Task: estimate the vdW-DF3-opt2 result for orthorhombic TiCoSi (Pnma) (-1% uniaxial strain along [100]).
Answer: theoretical band-gap energy 0.00 eV

Q: What does r²SCANh give for NaCu2VS4 (P-42m)?
A: The theoretical band-gap energy is 1.80 eV.